Within PBEsol, the point defect La_Pa in face-centered cubic Pa (1 in every 27 substituted) is found to have a density of states within about 0.4 eV of the Fermi level of 1.903 states/eV per atom. Within AM05, the point defect V_Ni× in LiNiAl2 (space group Fm-3m) (32 atoms/cell) is found to have a density of states within about 0.4 eV of the Fermi level of 0.252 states/eV per atom. Al6As (space group R-3m) was studied in PBE (remark: doubtful: the average over energy may be far from the value at the Fermi level itself, and can even change the other way), where its density of states within about 0.4 eV of the Fermi level equals 0.360 states/eV per atom. Within r2SCAN+rVV10, the point defect C_i× in MnTe (space group P63/mmc) (32 atoms/cell) (remark: not the ground state) is found to have a density of states within about 0.4 eV of the Fermi level of 0.491 states/eV per atom, a spin polarisation near the Fermi level of 4.90 %, a net spin moment of the cell of 65.52 μB and a largest spin moment on one atom of 4.044 μB. The point defect Sb_Ag× in Mg2AgCuSb2 (space group R3m) (24 atoms/cell) was studied in PBE+D3, where its density of states within about 0.4 eV of the Fermi level equals 0.261 states/eV per atom. Within PBE, the point defect In_Si in GeSiCSn (space group R3m) (1 in every 7 substituted) is found to have a density of states within about 0.4 eV of the Fermi level of 0.124 states/eV per atom. Within PBE, the point defect Au_Cu (site 2 of 4) in Pd2Cu3 (space group P4/mmm) (doped with 8.33% gold) (remark: doubtful) is found to have a density of states within about 0.4 eV of the Fermi level of 0.439 states/eV per atom. Within PBE+rVV10L, Zr substituting for V (5-fold site) in BiVC2 (space group P3m1) (12.5% Zr) is found to have a density of states within about 0.4 eV of the Fermi level of 0.457 states/eV per atom.